First-principles data

PBEsol predicts that Al2Ca2SiGeO8F2 (space group C2, #5) has an elastic Debye temperature of 632.4 K. PET-OMat-S (machine-learned potential) predicts that ordered Si0.5Ge0.4Sn0.1 (space group Imm2, #44) has a lowest optical phonon at the zone centre (negative if imaginary) of 55.66 cm⁻¹. r²SCAN gives Cu3Ir (space group C2/m, #12) ((001)-plane biaxial strain: +2%) a density of states within about 0.2 eV of the Fermi level of 0.635 states/eV per atom, a mean Fermi velocity of 3.944 10⁵ m/s, an energy relative to the unstrained cell of 5.129 meV/atom and a mean in-plane stress, positive in tension of 3.128 GPa. HSE06 predicts that Bi2SbS4 (space group Imma, #74) (remark: without LO-TO splitting) has a highest zone-center phonon of 276 cm-1. PBEsol predicts that MoPtGe (space group Pnma) has a lowest optical phonon at the zone centre (negative if imaginary) of 72.67 cm⁻¹. PET-OMat-S (machine-learned potential) predicts that Cu2SrSiS4 (space group I-4, #82) has a volume of 22 Å³/atom. v2-sregTM gives NiRu2Si2 (space group I4mm, #107) (remark: doubtful: the average over energy may be far from the value at the Fermi level itself, and can even change the other way) a density of states within about 0.2 eV of the Fermi level of 0.770 states/eV per atom. AM05 gives BaPb2Te3 (space group P-3m1) (-0.5% biaxial strain in the (0001) plane) a hole mass (harmonic mean over directions) of 0.273 m_e, an energy relative to the unstrained cell of 0.329 meV/atom and a mean in-plane stress, positive in tension of -0.247 GPa. HSE06 gives AuCs5As2 (space group R-3m, #166) a formation energy of -0.4 eV/atom. rev-vdW-DF2 predicts that Bi2Sc2Sb2Te9 (space group Cm, #8) has an electron effective mass of 0.96 m_e. SevenNet-0 (machine-learned potential) predicts that RuAg3Cu4 (space group P2/m) (remark: without LO-TO splitting) has a highest zone-center phonon of 251 cm-1. PET-MAD-S 1.6 (machine-learned potential) gives AgCuF6 (space group P312) a lowest optical phonon at the zone centre (negative if imaginary) of 122.8 cm⁻¹. r2SCANh predicts that AgLi2F3 (space group P-3m1, #164) (pressurized to 3 GPa) has a calculated smallest direct gap of 3.898 eV and a median energy of the optical transitions of 12.04 eV. PET-OMAD-S (machine-learned potential) predicts that MgAu2Al (space group Fm-3m) has a formation energy of -0.5 eV/atom. r2SCAN+rVV10 gives C26H10F4S4 (space group P21/c, #14) (pressurized to 1.5 GPa) (remark: doubtful: the k-points may have missed a band edge, or a crossing of bands) a hole mass (harmonic mean over directions) of 4.183 m_e. LDA gives SrNaSb (space group P63/mmc, #194) a lowest optical phonon at the zone centre (negative if imaginary) of 69.43 cm⁻¹.